Co2 Ge3 Zr3 (Cmcm, No. 63) by r2SCAN meta-GGA (remark: the magnetic order is undecided) → net magnetization 0.00 Bohr magnetons per atom
Ba3ScBi3 (Cmce), Pb on Bi's site by the study of a defect (r²SCAN+rVV10, against HSE06's band edges, with one trapped carrier's self-interaction removed) → defect formation energy E_f (E_F at midgap, most favorable chemical potentials) 0.69 eV
Ag2 Cd1 Ge1 S4 (Pna21, No. 33), substitutional P impurity at the S site (P_S) by the study of a defect (r²SCAN, against HSE06's band edges) → defect formation energy E_f (E_F at midgap, most favorable chemical potentials) 1.11 eV
Ba2 Ge1 P2 (P21/c, No. 14), (22-1) facet by r2SCAN meta-GGA → surface energy per unit area 0.53 J/m2
Ir1 La4 Ni3 (Pmm2, No. 25) by DFT-LDA → calculated VBM–CBM gap 0.00 eV
GaPO4 (C2221) by G₀W₀@r²SCAN (with r²SCAN's spin-orbit coupling added) → smallest direct bandgap in single-shot GW (G₀W₀) with spin–orbit effects 8.38 eV, lowest direct bandgap relative to the fundamental bandgap (one-shot GW with spin-orbit interaction) 0.00 eV
orthorhombic NaTaO3 (Pnma), (100) surface by r2SCAN meta-GGA → surface energy per unit area 1.32 J/m2
Ba1 O6 V2 (C222, No. 21) by HSEsol → net magnetization 0.00 Bohr magnetons per atom
Cd11Zn4HfTe16 (I-42m) by r²SCAN+rVV10 (remark: the magnetic order is undecided) → net magnetization 0.06 Bohr magnetons per atom
As3 Ga5 Te3 (Pc, No. 7) by the study of doping limits (r²SCAN, against HSE06's band edges) → p-type doping limit relative to the valence band maximum -0.45 eV, n-type doping limit below the CBM 0.02 eV, minimum of the electron and hole doping limits -0.45 eV
W2Mn3Si (P63/mmc), (11-22) surface by r2SCAN meta-GGA → surface energy per unit area 2.59 J/m2
Ca1 Hf15 Ir16 La8 (P-4m2, No. 115) by r2SCAN meta-GGA → net magnetization 0.00 Bohr magnetons per atom